Simulation summary

tetragonal calcium chromium oxide (CaCrO₄) (I4₁/amd, tetragonal) was studied in HSE06, where its smallest vertical energy difference, up to 5 eV, between the electron band and the next band near the conduction band edge in HSE06 equals 0.38 eV.

tetragonal radium calcium titanium oxide (RaCaTi₂O₆) (P4/mmm, tetragonal) was studied in HSE06, where its smallest vertical energy difference, up to 5 eV, between the electron band and the next band near the conduction band edge in HSE06 equals 0.00 eV.

orthorhombic LaP₃O₉ (C222₁, orthorhombic) was studied in HSE06, where its smallest vertical energy difference, up to 5 eV, between the electron band and the next band near the conduction band edge in HSE06 equals 0.33 eV.

Within HSE06, triclinic Sr₃Ge₂B₆O₁₆ (P1̄, triclinic) is found to have a smallest vertical energy difference, up to 5 eV, between the electron band and the next band near the conduction band edge in HSE06 of 1.15 eV.

PrPaO4 (I41/amd) was studied in HSE06 (remark: without spin-orbit coupling), where its smallest vertical energy difference, up to 5 eV, between the electron band and the next band near the conduction band edge in HSE06 equals 0.19 eV.

T2-MgAl2C2 (P-3m1) was studied in HSE06, where its smallest vertical energy difference, up to 5 eV, between the electron band and the next band near the conduction band edge in HSE06 equals 2.05 eV.

perovskite SrTaO2N (I4/mcm) was studied in HSE06, where its smallest vertical energy difference, up to 5 eV, between the electron band and the next band near the conduction band edge in HSE06 equals 0.02 eV.

cubic actinium gallium oxide (AcGaO₃) (Pm3̄m, cubic) was studied in HSE06, where its smallest vertical energy difference, up to 5 eV, between the electron band and the next band near the conduction band edge in HSE06 equals 0.40 eV.

Within HSE06, monoclinic Y₂O₂(O₂) (C2/m, monoclinic) is found to have a smallest vertical energy difference, up to 5 eV, between the electron band and the next band near the conduction band edge in HSE06 of 0.46 eV.

monoclinic titanium tin oxide (TiSn₉O₂₀) (C2/m, monoclinic) was studied in HSE06, where its smallest vertical energy difference, up to 5 eV, between the electron band and the next band near the conduction band edge in HSE06 equals 0.94 eV.